formula; space group; functional; remark; energy of mixing from BN and BP in the P63/mmc structure [meV/atom]
hexagonal B6 N1 P5; P-62m, No. 189; DFT-LDA; doubtful: it includes the strain energy of another functional's geometry; 146.9
B3PN2; Cmcm; r2SCAN+rVV10; doubtful: the cell and its end members may not have kept one structure; 280.5